{"compound": "rhombohedral Ag5Mg", "space_group": "No. 155", "method": "HSE03", "calculated VBM–CBM gap [eV]": 0.00}